Ca7Ag2Au2 in Imm2 by r2SCAN → imaginary part of the interband dielectric function at 0.5 eV 65, imaginary part of the interband dielectric function at 0.75 eV 42, imaginary part of the interband dielectric function at 1 eV 31, imaginary part of the interband dielectric function at 1.25 eV 24, imaginary part of the interband dielectric function at 1.5 eV 19, imaginary part of the interband dielectric function at 2 eV 7.5
hafnium telluride HfTe in I41md, No. 109 by r2SCAN → imaginary part of the interband dielectric function at 0.5 eV 15, imaginary part of the interband dielectric function at 0.75 eV 22, imaginary part of the interband dielectric function at 1 eV 32, imaginary part of the interband dielectric function at 1.25 eV 32, imaginary part of the interband dielectric function at 1.5 eV 20, imaginary part of the interband dielectric function at 2 eV 17
intermetallic Sr2RhAg in P4/mmm, No. 123 by r2SCAN → imaginary part of the interband dielectric function at 3 eV 4.7, imaginary part of the interband dielectric function at 5 eV 4.3
calcium gold arsenide Ca2Au3As in Fmmm, No. 69 by r2SCAN → imaginary part of the interband dielectric function at 0.5 eV 25, imaginary part of the interband dielectric function at 0.75 eV 15, imaginary part of the interband dielectric function at 1 eV 22, imaginary part of the interband dielectric function at 1.25 eV 30, imaginary part of the interband dielectric function at 1.5 eV 20, imaginary part of the interband dielectric function at 2 eV 13
intermetallic Zr3Rh2Cu in Cmmm, No. 65 by r2SCAN → imaginary part of the interband dielectric function at 3 eV 9.1, imaginary part of the interband dielectric function at 5 eV 11
intermetallic TiVMn2 in P4/mmm, No. 123 by r2SCAN → imaginary part of the interband dielectric function at 0.5 eV 50, imaginary part of the interband dielectric function at 0.75 eV 40, imaginary part of the interband dielectric function at 1 eV 34, imaginary part of the interband dielectric function at 1.25 eV 26, imaginary part of the interband dielectric function at 1.5 eV 22, imaginary part of the interband dielectric function at 2 eV 17
Sc2SeBr2 in R-3m by r²SCAN+rVV10 → imaginary part of the interband dielectric function at 3 eV 0.51, imaginary part of the interband dielectric function at 5 eV 4.2
La5PSe4 in I4/mmm by r²SCAN+rVV10 → imaginary part of the interband dielectric function at 0.5 eV 18, imaginary part of the interband dielectric function at 0.75 eV 4.6, imaginary part of the interband dielectric function at 1 eV 2.2, imaginary part of the interband dielectric function at 1.25 eV 1.5, imaginary part of the interband dielectric function at 1.5 eV 1.4, imaginary part of the interband dielectric function at 2 eV 2.4
CuZn in Pnma by r2SCAN → imaginary part of the interband dielectric function at 3 eV 9.7, imaginary part of the interband dielectric function at 5 eV 5.3
ScNi2Sn in P63/mmc by r2SCAN → imaginary part of the interband dielectric function at 3 eV 13, imaginary part of the interband dielectric function at 5 eV 8.4
nickel ruthenium copper silicide NiRuCuSi in F-43m, No. 216 by r2SCAN → imaginary part of the interband dielectric function at 0.5 eV 25, imaginary part of the interband dielectric function at 0.75 eV 38, imaginary part of the interband dielectric function at 1 eV 33, imaginary part of the interband dielectric function at 1.25 eV 24, imaginary part of the interband dielectric function at 1.5 eV 31, imaginary part of the interband dielectric function at 2 eV 16
intermetallic Ca2ZnAl7 in P-4m2, No. 115 by r2SCAN → imaginary part of the interband dielectric function at 3 eV 21, imaginary part of the interband dielectric function at 5 eV 4.0
cesium lead sulfide Cs5Pb2S4 in C2/m, No. 12 by r²SCAN+rVV10 → imaginary part of the interband dielectric function at 3 eV 2.0, imaginary part of the interband dielectric function at 5 eV 4.8
intermetallic Sc6Mg5Al in Cmmm, No. 65 by r2SCAN → imaginary part of the interband dielectric function at 0.5 eV 25, imaginary part of the interband dielectric function at 0.75 eV 25, imaginary part of the interband dielectric function at 1 eV 20, imaginary part of the interband dielectric function at 1.25 eV 21, imaginary part of the interband dielectric function at 1.5 eV 25, imaginary part of the interband dielectric function at 2 eV 18
copper silicide CuSi in Immm, No. 71 by r2SCAN → imaginary part of the interband dielectric function at 3 eV 11, imaginary part of the interband dielectric function at 5 eV 12
ytterbium palladium silicide YbPd2Si in Pnma, No. 62 by r2SCAN → imaginary part of the interband dielectric function at 0.5 eV 67, imaginary part of the interband dielectric function at 0.75 eV 41, imaginary part of the interband dielectric function at 1 eV 31, imaginary part of the interband dielectric function at 1.25 eV 24, imaginary part of the interband dielectric function at 1.5 eV 20, imaginary part of the interband dielectric function at 2 eV 17
intermetallic Ta6Mo5Sn in Immm, No. 71 by r2SCAN → imaginary part of the interband dielectric function at 3 eV 22, imaginary part of the interband dielectric function at 5 eV 17
palladium silver phosphide Pd5AgP2 in Immm, No. 71 by r2SCAN → imaginary part of the interband dielectric function at 3 eV 8.5, imaginary part of the interband dielectric function at 5 eV 6.3
intermetallic In4Sn2Bi5 in C2/m, No. 12 by r²SCAN+rVV10 → imaginary part of the interband dielectric function at 3 eV 11, imaginary part of the interband dielectric function at 5 eV 3.7
ThAsTe in P4/nmm, No. 129 by r²SCAN+rVV10 → imaginary part of the interband dielectric function at 0.5 eV 8.9, imaginary part of the interband dielectric function at 0.75 eV 2.8, imaginary part of the interband dielectric function at 1 eV 2.0, imaginary part of the interband dielectric function at 1.25 eV 2.7, imaginary part of the interband dielectric function at 1.5 eV 3.8, imaginary part of the interband dielectric function at 2 eV 5.7
BaAu2Zn2In in P-3m1 by r2SCAN → imaginary part of the interband dielectric function at 0.5 eV 41, imaginary part of the interband dielectric function at 0.75 eV 22, imaginary part of the interband dielectric function at 1 eV 21, imaginary part of the interband dielectric function at 1.25 eV 20, imaginary part of the interband dielectric function at 1.5 eV 16, imaginary part of the interband dielectric function at 2 eV 19
intermetallic Sc3Rh2Al9 in Immm, No. 71 by r2SCAN → imaginary part of the interband dielectric function at 3 eV 15, imaginary part of the interband dielectric function at 5 eV 11
YMg2Zn2 in I4/mmm by r2SCAN → imaginary part of the interband dielectric function at 0.5 eV 53, imaginary part of the interband dielectric function at 0.75 eV 28, imaginary part of the interband dielectric function at 1 eV 13, imaginary part of the interband dielectric function at 1.25 eV 13, imaginary part of the interband dielectric function at 1.5 eV 20, imaginary part of the interband dielectric function at 2 eV 13
Sc4PSe3 in I4/mmm, No. 139 by r2SCAN → imaginary part of the interband dielectric function at 3 eV 4.3, imaginary part of the interband dielectric function at 5 eV 8.6
intermetallic CaZrTiIr2 in I-4m2, No. 119 by r2SCAN → imaginary part of the interband dielectric function at 0.5 eV 44, imaginary part of the interband dielectric function at 0.75 eV 24, imaginary part of the interband dielectric function at 1 eV 18, imaginary part of the interband dielectric function at 1.25 eV 15, imaginary part of the interband dielectric function at 1.5 eV 15, imaginary part of the interband dielectric function at 2 eV 14
Pd6SnSbTe in I4mm, No. 107 by r2SCAN → imaginary part of the interband dielectric function at 3 eV 7.6, imaginary part of the interband dielectric function at 5 eV 5.6
intermetallic Ba2MgIn4Sn3 in P-4m2, No. 115 by r2SCAN → imaginary part of the interband dielectric function at 0.5 eV 40, imaginary part of the interband dielectric function at 0.75 eV 34, imaginary part of the interband dielectric function at 1 eV 32, imaginary part of the interband dielectric function at 1.25 eV 33, imaginary part of the interband dielectric function at 1.5 eV 30, imaginary part of the interband dielectric function at 2 eV 23
Ca2LaYSe4 in P2/m by r²SCAN+rVV10 → imaginary part of the interband dielectric function at 0.5 eV 1.4, imaginary part of the interband dielectric function at 0.75 eV 2.8, imaginary part of the interband dielectric function at 1 eV 6.2, imaginary part of the interband dielectric function at 1.25 eV 2.2, imaginary part of the interband dielectric function at 1.5 eV 1.4, imaginary part of the interband dielectric function at 2 eV 1.6
lanthanum palladium arsenide LaPd2As2 in P4/nmm, No. 129 by r2SCAN → imaginary part of the interband dielectric function at 0.5 eV 69, imaginary part of the interband dielectric function at 0.75 eV 45, imaginary part of the interband dielectric function at 1 eV 35, imaginary part of the interband dielectric function at 1.25 eV 18, imaginary part of the interband dielectric function at 1.5 eV 14, imaginary part of the interband dielectric function at 2 eV 12
La4PdGe in Pmmn by r2SCAN → imaginary part of the interband dielectric function at 3 eV 12, imaginary part of the interband dielectric function at 5 eV 6.4
ordered Ga0.375Al0.625 in Fmmm, No. 69 by r2SCAN → imaginary part of the interband dielectric function at 0.5 eV 107, imaginary part of the interband dielectric function at 0.75 eV 51, imaginary part of the interband dielectric function at 1 eV 38, imaginary part of the interband dielectric function at 1.25 eV 45, imaginary part of the interband dielectric function at 1.5 eV 41, imaginary part of the interband dielectric function at 2 eV 21
SrMg2Ga4 in Immm by r2SCAN → imaginary part of the interband dielectric function at 0.5 eV 32, imaginary part of the interband dielectric function at 0.75 eV 15, imaginary part of the interband dielectric function at 1 eV 14, imaginary part of the interband dielectric function at 1.25 eV 13, imaginary part of the interband dielectric function at 1.5 eV 14, imaginary part of the interband dielectric function at 2 eV 20